Calculated properties

Crystal, Symmetry, System, Theory, Remark, E_surf [J/m²]
YScTe (1 0 0) surface, #129, 10.5 Å thin film, hybrid DFT (HSE06), doubtful: it includes the strain energy of another functional's geometry, 0.85
HfTaC2 (1 1 0) surface, #129, 9.0 Å thin film, hybrid DFT (HSE06), doubtful: it includes the strain energy of another functional's geometry, 1.63